Calculated properties

We ran r2SCAN with semicore states on an O atom (bonded to 3 Ga at 1.87 to 2.05 Å) in amorphous In-Ga oxide (In:Ga = 1:5) (defect-free, quenched sample 8) (remark: such values missed their lab check; a learned potential made the glass) and found that its ¹⁷O quadrupolar coupling constant C_Q is 4.78 MHz.

We ran LAK on r2SCAN geometries on an O atom (bonded to 2 Ga and 1 Zn; 2.96 Å from the defect) at an O vacancy holding one H (charge +1; as H on metal; the missing O was bonded to 3 Ga; nearest metals Ga at 1.8 Å, Ga at 1.9 Å, Ga at 2.9 Å, Ga at 3.5 Å and Zn at 3.5 Å) in amorphous GaZnO_x (Ga/Zn = 2/1) (remark: such values missed their lab check; a learned potential made the glass) and found that its ¹⁷O quadrupolar coupling constant C_Q is -4.54 MHz.